Q: What does r²SCAN+rVV10//rev-vdW-DF2 give for CH2CHCHCH(ads) → CH2CHCCH(ads) + H(ads) on the Rh(100) surface (remark: the same calculation in rev-vdW-DF2 missed its lab check)?
A: The forward activation barrier from the adsorbed reactant is 0.25 eV.

Q: What does optB88-vdW//rev-vdW-DF2 give for the reaction RuO(EtCp)* → Ru(EtCp)* + O* on Ru(10-15) precovered with 11.8 O per nm² (1.35 nm² cell) (remark: the same calculation in rev-vdW-DF2 missed its lab check on clean surfaces' barriers; the layer rearranges into a higher form than its reference, and a lower one may exist; the search may have missed a lower arrangement of the layer)?
A: The forward activation barrier from the adsorbed reactant is 0.96 eV.

Q: What does RPBE//rev-vdW-DF2 give for the reaction MoO2(acac)2* → MoO2(CH3C(O)CHC(CH2)O)(acac)* + H* on Mo(321) precovered with 5.4 CO per nm² (1.67 nm² cell, acac: acetylacetonate) (remark: the surface itself rearranges; the layer rearranges into a higher form than its reference, and a lower one may exist)?
A: The forward activation barrier from the adsorbed reactant is 1.09 eV and the E_a,app (from the gas-phase reactant) is -0.09 eV.

Q: What does r²SCAN+rVV10//rev-vdW-DF2 give for the loss of one F atom from adsorbed IrF6 to the Ir(111) surface, leaving IrF5* and F*, at a C2H5 precoverage of 4.8 per nm² (1.03 nm² cell) (remark: the same calculation in rev-vdW-DF2 missed its lab check on clean surfaces' barriers)?
A: The forward activation barrier from the adsorbed reactant is 0.72 eV, the E_a,app (from the gas-phase reactant) is -2.46 eV and the transition-state energy relative to that on the clean surface, both referenced to the gas phase is 0.29 eV.

Task: estimate the optB88-vdW//rev-vdW-DF2 result for the reaction Cu(Me-amd)* → Cu(CH3NC(CH2)NCH3)* + H* on Al/Cu-terminated θ-CuAl2(101) (Me-amd: N,N'-dimethylacetamidinate) (remark: the same calculation in rev-vdW-DF2 missed its lab check).
Answer: forward activation barrier from the adsorbed reactant 1.43 eV and E_a,app (from the gas-phase reactant) -3.34 eV

Task: estimate the RPBE//rev-vdW-DF2 result for SiCl4* → SiCl3* + Cl* on Ni/Si-terminated NiSi(111) with 1.7 preadsorbed CH2CHCH2 per nm² (1.16 nm² cell) (remark: DFT didn't follow the whole path; the reactant is unbound in this method, so this means little).
Answer: forward activation barrier from the adsorbed reactant 0.84 eV

Q: What does RPBE//rev-vdW-DF2 give for the reaction Ru(chd)(CO)* → Ru(chd)* + CO* on Ru/Si-terminated CsCl-type RuSi(110) precovered with 14.4 Si per nm² (0.97 nm² cell, chd: 1,3-cyclohexadiene) (remark: the surface itself rearranges; the saddle has no imaginary mode on a rigid slab)?
A: The forward activation barrier from the adsorbed reactant is 1.39 eV.

Q: What does optB88-vdW//rev-vdW-DF2 give for the reaction Co(EtCp)2* → Co(cyclo[C(CHCH3)CHCHCHCH])(EtCp)* + H* on Si-terminated CoSi2(111) precovered with 4.7 I per nm² (1.49 nm² cell) (remark: the same calculation in rev-vdW-DF2 missed its lab check on clean surfaces' barriers; includes a transfer of charge that depends on the cell, and is probably overstated)?
A: The forward activation barrier from the adsorbed reactant is 1.20 eV.